Computed values

According to PBEsol on HSE06 geometries, a N_O-Ca_Al pair in α-aluminum(III) oxide (charge state -1, total spin 1/2, approximate point group C1) has a net spin on all the Al atoms of 0.01 electrons, a net spin on all the Ca atoms of 0.03 electrons, a net spin on all the N atoms of 0.79 electrons and a net spin on all the O atoms of 0.18 electrons.